CsBr (space group Pm-3m), on the lattice of TlBr
functional: PET-MAD-S 1.6 (machine-learned potential)
Hill-averaged shear modulus G_H: 19.87 GPa
aggregate Young's modulus Y (VRH): 51.55 GPa
single-crystal elastic constant C11: 60.69 GPa
single-crystal elastic constant C12: 33.16 GPa
single-crystal elastic constant C44: 25.41 GPa
Poisson's ratio (Voigt–Reuss–Hill average): 0.297
experiment: unstrained CsBr (CsCl structure, Pm-3m): shear modulus = 8.85 GPa (polycrystal, 298 K, Voigt-Reuss-Hill average of single-crystal constants, from single-crystal elastic constants); unstrained CsBr (cubic, Pm-3m): Young's modulus = 23 GPa (293 K, polycrystal average from single-crystal data); unstrained CsBr (phase not stated): Poisson's ratio = 0.256 (polycrystal, 80 K, Hill average computed from single-crystal elastic constants)

H2TaVS6 (space group R3)
functional: LDA
heat of formation: -0.7 eV per atom